Relaxed structures from a DFT study of Hf(CH3O)(MeCp)2 adsorbed on Si-terminated HfSi(210) (axes b < c < a)

They can include metastable forms and reference structures, such as a clean host or a free molecule. Learned potentials proposed many of the starting structures, and made any amorphous part.

A slab (C13H17Hf49OSi48), relaxed in rev-vdW-DF2 with the first 40 atoms held:
128
Lattice="14.6273 0 0 -0.3528 14.6231 0 0 0 25" pbc="T T F"
Si 0.354 1.42 6
Si 6.852 2.216 6
Si 11.236 5.076 6
Si 3.107 5.872 6
Si 7.491 8.732 6
Si 13.99 9.527 6
Si 3.746 12.387 6
Si 10.244 13.183 6
Hf 12.425 0.544 6.156
Hf 2.293 3.295 6.156
Hf 8.68 4.2 6.156
Hf 13.176 6.951 6.156
Hf 4.935 7.856 6.156
Hf 9.431 10.607 6.156
Hf 1.19 11.512 6.156
Hf 5.686 14.262 6.156
Hf 9.094 0.878 6.669
Hf 13.59 3.629 6.669
Hf 5.349 4.534 6.669
Hf 9.845 7.285 6.669
Hf 1.604 8.19 6.669
Hf 6.1 10.94 6.669
Hf 12.486 11.846 6.669
Hf 2.355 14.596 6.669
Si 4.535 1.957 6.825
Si 11.034 2.753 6.825
Si 0.79 5.613 6.825
Si 7.289 6.409 6.825
Si 11.673 9.269 6.825
Si 3.543 10.065 6.825
Si 7.928 12.925 6.825
Si -0.201 13.721 6.825
Si 4.901 0.217 8.543
Si 9.285 3.077 8.543
Si 1.156 3.873 8.543
Si 5.54 6.732 8.543
Si 12.038 7.528 8.543
Si 1.795 10.388 8.543
Si 8.293 11.184 8.543
Si 12.677 14.044 8.543
Hf 0.355 1.283 8.754
Hf 6.718 2.211 8.758
Hf 11.236 4.938 8.761
Hf 2.973 5.869 8.755
Hf 7.49 8.596 8.757
Hf 13.854 9.52 8.753
Hf 3.742 12.254 8.766
Hf 10.109 13.175 8.762
Hf 14.27 6.208 9.234
Hf 4.169 8.933 9.245
Hf 10.527 9.863 9.245
Hf 0.423 12.591 9.231
Hf 6.782 13.521 9.236
Si 9.061 0.794 9.348
Hf 11.663 1.626 9.252
Hf 3.386 2.547 9.285
Hf 7.91 5.279 9.25
Si 1.563 8.105 9.341
Si 6.019 10.898 9.348
Si 12.447 11.759 9.347
Si 13.515 3.588 9.354
Si 5.31 4.442 9.36
Si 9.765 7.241 9.351
Si 2.267 14.555 9.402
Hf 4.822 0.205 11.202
Hf 9.302 2.987 11.186
Hf 1.07 3.897 11.185
Hf 5.559 6.648 11.184
Hf 11.949 7.533 11.182
Hf 1.806 10.291 11.181
Hf 8.21 11.181 11.181
Hf 12.687 13.944 11.179
Si 7.391 1.07 11.311
Si 13.844 1.915 11.336
Si 3.648 4.767 11.314
Si -0.105 8.392 11.347
Si 10.093 5.577 11.365
Si 6.346 9.233 11.362
Si 10.775 12.044 11.368
Si 2.605 12.878 11.363
Hf 6.034 3.337 11.649
Hf 12.378 4.249 11.618
Hf 2.259 7.002 11.604
Hf 8.634 7.908 11.623
Hf 13.126 10.629 11.612
Hf 4.893 11.558 11.619
Hf 9.404 14.302 11.619
Hf 1.479 0.569 11.831
Si 14.278 6.078 12.027
Si 0.269 12.552 12.001
Si 6.828 13.358 12.031
Si 11.521 1.64 12.071
Si 3.442 2.438 12.102
Si 7.779 5.306 12.066
Si 4.027 8.953 12.065
Si 10.548 9.713 12.063
H 1.302 4.658 13.617
H 4.923 14.617 13.609
H 6.75 2.202 13.717
O 1.386 0.554 13.98
H 3.973 5.438 14.236
C 4.819 0.43 14.506
H 5.927 3.613 14.523
C 1.472 4.086 14.534
H 14.073 0.117 14.598
H 14.333 2.732 14.633
Hf 2.785 1.949 14.688
C 6.304 2.585 14.662
H 0.25 13.374 14.654
C 0.131 14.454 14.832
C 5.257 1.629 15.15
C 0.598 3.137 15.108
H 3.021 13.465 15.101
C 3.617 5.381 15.278
C 3.538 14.392 15.342
H 7.153 2.657 15.361
C 2.545 4.349 15.443
H 3.238 6.381 15.547
H 0.701 0.057 15.887
H 4.482 5.176 15.927
C 4.587 1.687 16.396
C 1.132 2.767 16.37
C 3.721 0.556 16.509
C 2.308 3.541 16.583
H 0.69 2.072 17.08
H 4.748 2.45 17.152
H 3.087 0.318 17.36
H 2.91 3.536 17.487

A slab (C13H17Hf49OSi48), relaxed in rev-vdW-DF2 with the first 40 atoms held:
128
Lattice="14.6273 0 0 -0.3528 14.6231 0 0 0 25" pbc="T T F"
Si 0.354 1.42 6
Si 6.852 2.216 6
Si 11.236 5.076 6
Si 3.107 5.872 6
Si 7.491 8.732 6
Si 13.99 9.527 6
Si 3.746 12.387 6
Si 10.244 13.183 6
Hf 12.425 0.544 6.156
Hf 2.293 3.295 6.156
Hf 8.68 4.2 6.156
Hf 13.176 6.951 6.156
Hf 4.935 7.856 6.156
Hf 9.431 10.607 6.156
Hf 1.19 11.512 6.156
Hf 5.686 14.262 6.156
Hf 9.094 0.878 6.669
Hf 13.59 3.629 6.669
Hf 5.349 4.534 6.669
Hf 9.845 7.285 6.669
Hf 1.604 8.19 6.669
Hf 6.1 10.94 6.669
Hf 12.486 11.846 6.669
Hf 2.355 14.596 6.669
Si 4.535 1.957 6.825
Si 11.034 2.753 6.825
Si 0.79 5.613 6.825
Si 7.289 6.409 6.825
Si 11.673 9.269 6.825
Si 3.543 10.065 6.825
Si 7.928 12.925 6.825
Si -0.201 13.721 6.825
Si 4.901 0.217 8.543
Si 9.285 3.077 8.543
Si 1.156 3.873 8.543
Si 5.54 6.732 8.543
Si 12.038 7.528 8.543
Si 1.795 10.388 8.543
Si 8.293 11.184 8.543
Si 12.677 14.044 8.543
Hf 0.35 1.284 8.754
Hf 6.716 2.214 8.756
Hf 11.237 4.94 8.755
Hf 2.974 5.864 8.766
Hf 7.488 8.599 8.761
Hf 13.854 9.523 8.757
Hf 3.741 12.253 8.761
Hf 10.106 13.179 8.762
Hf 11.657 1.621 9.236
Hf 3.392 2.554 9.235
Hf 14.271 6.211 9.246
Hf 4.168 8.935 9.235
Hf 10.53 9.864 9.249
Hf 0.42 12.59 9.245
Hf 6.785 13.527 9.249
Si 13.507 3.586 9.345
Hf 7.903 5.273 9.272
Si 1.563 8.109 9.348
Si 6.016 10.905 9.348
Si 2.269 14.555 9.348
Si 9.055 0.802 9.353
Si 5.309 4.446 9.407
Si 9.754 7.243 9.352
Si 12.445 11.765 9.353
Hf 4.801 0.223 11.179
Hf 9.303 2.99 11.19
Hf 1.062 3.881 11.182
Hf 5.52 6.665 11.2
Hf 11.953 7.543 11.184
Hf 1.788 10.308 11.18
Hf 8.204 11.197 11.189
Hf 12.682 13.955 11.183
Si 7.374 1.084 11.334
Si 13.834 1.924 11.348
Si 10.119 5.584 11.309
Si 6.337 9.246 11.339
Si 3.63 4.74 11.364
Si -0.111 8.394 11.362
Si 10.773 12.049 11.368
Si 2.593 12.891 11.367
Hf 1.478 0.586 11.614
Hf 12.385 4.252 11.611
Hf 2.25 6.998 11.617
Hf 8.639 7.934 11.629
Hf 13.138 10.649 11.624
Hf 4.884 11.576 11.618
Hf 9.392 14.303 11.615
Hf 5.987 3.316 11.843
Si 11.525 1.627 12.029
Si 3.365 2.4 12.014
Si 7.78 5.344 12.05
Si 3.995 8.985 12.024
Si 14.295 6.067 12.065
Si 10.555 9.726 12.07
Si 0.268 12.61 12.063
Si 6.802 13.383 12.067
H 9.796 2.894 13.613
H 5.389 7.319 13.575
O 6.055 3.221 13.995
H 7.63 8.671 14.056
H 10.376 5.449 14.305
H 5.211 1.399 14.537
C 9.399 3.433 14.479
C 5.69 6.767 14.473
H 7.748 1.098 14.571
Hf 7.286 4.811 14.638
H 4.109 5.21 14.652
H 4.19 2.835 14.846
C 5.221 2.447 14.872
C 9.772 4.75 14.883
C 4.962 5.726 15.089
C 7.701 8.31 15.101
C 6.754 7.173 15.336
H 8.749 8.048 15.311
C 8.212 1.391 15.525
C 8.652 2.82 15.514
H 9.087 0.736 15.672
H 7.445 9.178 15.732
H 5.609 2.501 15.901
C 9.232 4.961 16.17
H 7.506 1.183 16.34
C 5.578 5.449 16.336
C 8.51 3.785 16.549
C 6.657 6.366 16.499
H 9.361 5.858 16.768
H 5.253 4.711 17.066
H 7.287 6.445 17.38
H 8 3.625 17.497

A slab (C13H17Hf49OSi48), relaxed in rev-vdW-DF2 with the first 40 atoms held:
128
Lattice="14.6273 0 0 -0.3528 14.6231 0 0 0 25" pbc="T T F"
Si 0.354 1.42 6
Si 6.852 2.216 6
Si 11.236 5.076 6
Si 3.107 5.872 6
Si 7.491 8.732 6
Si 13.99 9.527 6
Si 3.746 12.387 6
Si 10.244 13.183 6
Hf 12.425 0.544 6.156
Hf 2.293 3.295 6.156
Hf 8.68 4.2 6.156
Hf 13.176 6.951 6.156
Hf 4.935 7.856 6.156
Hf 9.431 10.607 6.156
Hf 1.19 11.512 6.156
Hf 5.686 14.262 6.156
Hf 9.094 0.878 6.669
Hf 13.59 3.629 6.669
Hf 5.349 4.534 6.669
Hf 9.845 7.285 6.669
Hf 1.604 8.19 6.669
Hf 6.1 10.94 6.669
Hf 12.486 11.846 6.669
Hf 2.355 14.596 6.669
Si 4.535 1.957 6.825
Si 11.034 2.753 6.825
Si 0.79 5.613 6.825
Si 7.289 6.409 6.825
Si 11.673 9.269 6.825
Si 3.543 10.065 6.825
Si 7.928 12.925 6.825
Si -0.201 13.721 6.825
Si 4.901 0.217 8.543
Si 9.285 3.077 8.543
Si 1.156 3.873 8.543
Si 5.54 6.732 8.543
Si 12.038 7.528 8.543
Si 1.795 10.388 8.543
Si 8.293 11.184 8.543
Si 12.677 14.044 8.543
Hf 0.35 1.284 8.754
Hf 6.716 2.214 8.755
Hf 11.237 4.94 8.755
Hf 2.974 5.864 8.766
Hf 7.487 8.598 8.761
Hf 13.854 9.523 8.757
Hf 3.741 12.253 8.761
Hf 10.106 13.179 8.762
Hf 11.657 1.621 9.236
Hf 3.392 2.554 9.235
Hf 14.271 6.21 9.246
Hf 4.168 8.935 9.235
Hf 10.529 9.864 9.249
Hf 0.42 12.59 9.245
Hf 6.785 13.526 9.249
Si 13.507 3.586 9.345
Hf 7.902 5.273 9.273
Si 1.563 8.109 9.348
Si 6.016 10.905 9.349
Si 2.269 14.555 9.348
Si 9.055 0.802 9.352
Si 5.309 4.446 9.406
Si 9.753 7.243 9.352
Si 12.445 11.765 9.353
Hf 4.802 0.223 11.179
Hf 9.304 2.99 11.189
Hf 1.062 3.88 11.182
Hf 5.52 6.663 11.2
Hf 11.953 7.543 11.184
Hf 1.788 10.308 11.18
Hf 8.204 11.197 11.189
Hf 12.682 13.955 11.183
Si 7.375 1.082 11.331
Si 13.834 1.924 11.348
Si 10.118 5.584 11.311
Si 6.336 9.245 11.341
Si 3.63 4.739 11.363
Si -0.111 8.393 11.361
Si 10.773 12.049 11.368
Si 2.592 12.891 11.367
Hf 1.478 0.586 11.614
Hf 12.385 4.252 11.611
Hf 2.25 6.997 11.617
Hf 8.638 7.933 11.628
Hf 13.138 10.649 11.624
Hf 4.884 11.576 11.618
Hf 9.392 14.302 11.615
Hf 5.989 3.312 11.841
Si 11.525 1.627 12.028
Si 3.365 2.399 12.015
Si 3.995 8.984 12.024
Si 7.779 5.344 12.053
Si 14.295 6.066 12.065
Si 10.554 9.725 12.071
Si 0.268 12.609 12.063
Si 6.802 13.382 12.067
H 9.834 2.943 13.613
H 5.349 7.286 13.581
O 6.07 3.196 13.989
H 7.602 8.646 14.084
H 10.359 5.496 14.339
H 7.81 1.094 14.538
H 5.262 1.352 14.515
C 9.419 3.461 14.483
C 5.654 6.733 14.477
Hf 7.279 4.799 14.64
H 4.098 5.148 14.631
H 4.216 2.766 14.843
C 5.254 2.397 14.861
C 9.763 4.781 14.904
C 4.938 5.675 15.08
C 7.631 8.306 15.137
C 6.705 7.149 15.353
H 8.674 8.075 15.402
C 8.266 1.384 15.498
C 8.677 2.822 15.505
H 9.156 0.747 15.637
H 7.323 9.177 15.74
H 5.646 2.447 15.889
C 9.21 4.966 16.189
H 7.563 1.151 16.308
C 5.549 5.397 16.329
C 8.507 3.773 16.549
C 6.611 6.331 16.508
H 9.317 5.859 16.799
H 5.231 4.647 17.05
H 7.233 6.413 17.395
H 7.993 3.592 17.492

A slab (C13H17Hf49OSi48), relaxed in rev-vdW-DF2 with the first 40 atoms held:
128
Lattice="14.6273 0 0 -0.3528 14.6231 0 0 0 25" pbc="T T F"
Si 0.354 1.42 6
Si 6.852 2.216 6
Si 11.236 5.076 6
Si 3.107 5.872 6
Si 7.491 8.732 6
Si 13.99 9.527 6
Si 3.746 12.387 6
Si 10.244 13.183 6
Hf 12.425 0.544 6.156
Hf 2.293 3.295 6.156
Hf 8.68 4.2 6.156
Hf 13.176 6.951 6.156
Hf 4.935 7.856 6.156
Hf 9.431 10.607 6.156
Hf 1.19 11.512 6.156
Hf 5.686 14.262 6.156
Hf 9.094 0.878 6.669
Hf 13.59 3.629 6.669
Hf 5.349 4.534 6.669
Hf 9.845 7.285 6.669
Hf 1.604 8.19 6.669
Hf 6.1 10.94 6.669
Hf 12.486 11.846 6.669
Hf 2.355 14.596 6.669
Si 4.535 1.957 6.825
Si 11.034 2.753 6.825
Si 0.79 5.613 6.825
Si 7.289 6.409 6.825
Si 11.673 9.269 6.825
Si 3.543 10.065 6.825
Si 7.928 12.925 6.825
Si -0.201 13.721 6.825
Si 4.901 0.217 8.543
Si 9.285 3.077 8.543
Si 1.156 3.873 8.543
Si 5.54 6.732 8.543
Si 12.038 7.528 8.543
Si 1.795 10.388 8.543
Si 8.293 11.184 8.543
Si 12.677 14.044 8.543
Hf 2.971 5.872 8.748
Hf 0.353 1.283 8.756
Hf 6.719 2.207 8.764
Hf 11.235 4.937 8.764
Hf 7.491 8.595 8.757
Hf 13.853 9.52 8.755
Hf 3.742 12.254 8.762
Hf 10.11 13.175 8.761
Hf 7.912 5.281 9.25
Hf 14.272 6.207 9.24
Hf 4.169 8.934 9.245
Hf 10.527 9.862 9.246
Hf 0.42 12.591 9.234
Hf 6.784 13.523 9.235
Hf 11.664 1.625 9.251
Hf 3.383 2.545 9.271
Si 5.311 4.442 9.349
Si 1.562 8.107 9.342
Si 6.021 10.898 9.345
Si 12.446 11.758 9.348
Si 9.06 0.795 9.351
Si 13.513 3.587 9.352
Si 9.766 7.24 9.354
Si 2.264 14.557 9.407
Hf 4.819 0.199 11.212
Hf 9.297 2.985 11.193
Hf 1.068 3.896 11.169
Hf 5.559 6.651 11.181
Hf 11.95 7.527 11.186
Hf 1.802 10.291 11.181
Hf 8.213 11.176 11.18
Hf 12.688 13.945 11.18
Si 13.846 1.913 11.342
Si 3.645 4.774 11.287
Si 2.599 12.876 11.346
Si 7.385 1.074 11.362
Si 10.09 5.573 11.372
Si -0.108 8.387 11.354
Si 6.345 9.232 11.362
Si 10.776 12.043 11.367
Hf 6.016 3.344 11.626
Hf 12.38 4.248 11.621
Hf 2.258 7.002 11.604
Hf 8.634 7.906 11.625
Hf 13.13 10.631 11.614
Hf 4.89 11.555 11.609
Hf 9.403 14.302 11.622
Hf 1.489 0.586 11.851
Si 14.291 6.064 12.046
Si 0.271 12.562 12.015
Si 6.832 13.348 12.021
Si 11.521 1.639 12.068
Si 3.451 2.448 12.062
Si 7.767 5.298 12.075
Si 4.024 8.954 12.067
Si 10.551 9.71 12.063
H 4.734 14.206 13.553
H 1.954 4.837 13.7
O 1.436 0.644 14.009
C 4.78 0.16 14.436
H 6.22 1.882 14.433
H 4.615 5.27 14.44
H 2.28 12.865 14.393
H -0.286 13.781 14.493
H 0.049 3.16 14.573
C 1.992 4.252 14.62
Hf 2.98 1.935 14.666
C 0.364 0.16 14.837
H 14.122 0.834 14.757
C 5.422 1.335 14.932
C 0.974 3.396 15.098
C 2.785 12.998 15.362
C 3.541 14.286 15.427
C 4.279 5.155 15.483
H 3.479 12.15 15.484
C 3.056 4.293 15.57
H 0.695 0.105 15.886
H 4.066 6.166 15.87
H 5.114 4.747 16.07
C 4.902 1.59 16.219
H 2.034 12.927 16.161
C 1.402 2.874 16.348
C 3.938 0.576 16.514
C 2.665 3.455 16.647
H 5.207 2.4 16.874
H 0.842 2.202 16.994
H 3.379 0.476 17.444
H 3.233 3.289 17.558
